DFT results

trigonal Ba2 Br1 H3 [P-3m1, trigonal], Se-for-Br substitution, 1 in 9 | r2SCAN (remark: doubtful: the k-mesh, or the interpolation on it, may be too coarse) | net spin moment of the cell 0.500 μB | largest spin moment on one atom 0.060 μB
trigonal Ba3 Nb2 O9 Sr1 [P-3m1, trigonal], Re-for-Nb substitution, 16.7% Re | AM05 | net spin moment of the cell 1.999 μB | largest spin moment on one atom 1.290 μB